When an O atom (bonded to 3 In; 3.18 Å from the defect) at an O vacancy (charge 0; the missing O was bonded to 2 In, 1 Ga and 1 Zn; nearest metals Zn at 1.8 Å, Ga at 1.9 Å, In at 2.6 Å, In at 2.6 Å and Ga at 3.3 Å) in amorphous InGaZnO4 of low density (4.75 g/cm³) is calculated with r2SCAN (remark: such values missed their lab check; a learned potential made the glass), the ¹⁷O QCC (C_Q) is 5.10 MHz and the quadrupolar asymmetry is 0.57.